{"compound": "CrSb2S4Br", "space_group": "C2/m", "method": "r²SCAN+rVV10", "electron effective mass along b [m0]": 1.1, "effective mass of electrons at an angle of 14° to the normal of the ab plane [m0]": 1.3, "electron effective mass at 14° from the a axis [m0]": 2.3}
{"compound": "AlHCl₄", "space_group": "C2/c, #15", "method": "r²SCAN+rVV10", "electron effective mass along [101] [m0]": 0.87, "electron mass 4° off the [101̄] direction [m0]": 3.3, "electron effective mass along b [m0]": 7.7}